DFT results

Calculations on Ru(tmm)(CO)3 adsorbed on Al-terminated RuAl(100) precovered with 5.0 C2H5 per nm² (1.61 nm² cell, tmm: trimethylenemethane) with rev-vdW-DF2 yield a length of the longest Ru-C bond within the adsorbed species of 2.25 angstrom, a d_C–C of the adsorbed species of 1.44 angstrom and a C–O bond length in the adsorbate of 1.15 angstrom.